DFT results

[r2SCAN] Zr3Si2AsSe3 [Pmmn]: mass density = 6.22 g/cm^3, decomposition energy (negative if stable) = 23 meV per atom, cohesive energy (E_coh) = 5.30 eV atom⁻¹, total density of states (TDOS) at E_F = 0.24 per eV per atom
[r2SCAN] Ga9Cu2Ca3 [Immm]: mass density = 5.73 g/cm^3, decomposition energy (negative if stable) = 19 meV per atom, cohesive energy (E_coh) = 3.26 eV atom⁻¹, total density of states (TDOS) at E_F = 0.20 per eV per atom
[r2SCAN] Al2BiS4 [P4/nnc]: mass density = 3.75 g/cm^3, decomposition energy (negative if stable) = -41 meV per atom, cohesive energy (E_coh) = 4.07 eV atom⁻¹
[r2SCAN] SnTl2O3 [Cmcm]: mass density = 8.61 g/cm^3, decomposition energy (negative if stable) = 149 meV per atom, cohesive energy (E_coh) = 3.80 eV atom⁻¹
[r2SCAN+rVV10] In3AlAs4 [P-43m]: mass density = 5.23 g/cm^3, decomposition energy (negative if stable) = 8 meV per atom, cohesive energy (E_coh) = 3.41 eV atom⁻¹
[r2SCAN] Zr8O2N3 [C2/m]: mass density = 6.92 g/cm^3, decomposition energy (negative if stable) = 49 meV per atom, cohesive energy (E_coh) = 6.84 eV atom⁻¹, total density of states (TDOS) at E_F = 0.47 per eV per atom
[r2SCAN] NbTiGdO6 [Pnc2]: mass density = 6.07 g/cm^3, decomposition energy (negative if stable) = 8 meV per atom, cohesive energy (E_coh) = 6.95 eV atom⁻¹
[HSE06] TiNi7Y7LiF40 [P1]: mass density = 3.85 g/cm^3, decomposition energy (negative if stable) = 56 meV per atom
[r2SCAN+rVV10] Na2Y3AgTe6 [C2/m]: mass density = 5.43 g/cm^3, decomposition energy (negative if stable) = 28 meV per atom, cohesive energy (E_coh) = 4.18 eV atom⁻¹
[r2SCAN+rVV10] CdSiN2 [Pna21]: mass density = 5.94 g/cm^3, decomposition energy (negative if stable) = -3 meV per atom, cohesive energy (E_coh) = 4.73 eV atom⁻¹
[r2SCAN+rVV10] ordered GeTe0.8S0.2 [Imm2]: mass density = 5.82 g/cm^3, decomposition energy (negative if stable) = 73 meV per atom, cohesive energy (E_coh) = 3.38 eV atom⁻¹
[r2SCAN+D4] TiTaTe4 [P2/m]: mass density = 7.35 g/cm^3, decomposition energy (negative if stable) = 15 meV per atom, total density of states (TDOS) at E_F = 0.53 per eV per atom
[r2SCAN+rVV10] VLi3Se4 [I-42m]: mass density = 3.43 g/cm^3, decomposition energy (negative if stable) = 74 meV per atom, cohesive energy (E_coh) = 3.63 eV atom⁻¹
[PBE0] Zr2W2C3 [C2/m]: mass density = 10.73 g/cm^3, decomposition energy (negative if stable) = 38 meV per atom
[r2SCAN] rhombohedral perovskite CuLaO3: mass density = 7.24 g/cm^3, cohesive energy (E_coh) = 5.54 eV atom⁻¹
[r2SCAN] PbCd4Zr5B8 [R3m]: mass density = 7.68 g/cm^3, decomposition energy (negative if stable) = 34 meV per atom, cohesive energy (E_coh) = 5.45 eV atom⁻¹, total density of states (TDOS) at E_F = 0.19 per eV per atom
[r2SCAN+U] KFe3(SO4)2(OH)6 [R-3m]: mass density = 3.12 g/cm^3, decomposition energy (negative if stable) = -18 meV per atom [experiment: density = 3.09 g/cm³ (jarosite)]
[r2SCAN+rVV10] Al2BeSiN4 [I-42m]: mass density = 3.26 g/cm^3, decomposition energy (negative if stable) = 50 meV per atom, cohesive energy (E_coh) = 5.94 eV atom⁻¹
[r2SCAN] Cd2SiSeF6 [I-42d]: mass density = 4.82 g/cm^3, decomposition energy (negative if stable) = 24 meV per atom, cohesive energy (E_coh) = 4.03 eV atom⁻¹
[r2SCAN] CoNiPt [P2/m]: mass density = 13.92 g/cm^3, decomposition energy (negative if stable) = 39 meV per atom, cohesive energy (E_coh) = 5.08 eV atom⁻¹, total density of states (TDOS) at E_F = 0.89 per eV per atom
[r2SCAN] CuNi5Nb2 [P4/mmm]: mass density = 9.21 g/cm^3, decomposition energy (negative if stable) = 34 meV per atom, cohesive energy (E_coh) = 5.21 eV atom⁻¹, total density of states (TDOS) at E_F = 0.43 per eV per atom
[r2SCAN] Li18Zr9AsN17 [P3m1]: mass density = 4.39 g/cm^3, decomposition energy (negative if stable) = 79 meV per atom, cohesive energy (E_coh) = 4.88 eV atom⁻¹
[r2SCAN] Co2TeO6 [P42/mnm]: mass density = 6.60 g/cm^3, cohesive energy (E_coh) = 4.39 eV atom⁻¹
[r2SCAN+U] Co5Ni10O16 [C2]: mass density = 6.32 g/cm^3, decomposition energy (negative if stable) = 81 meV per atom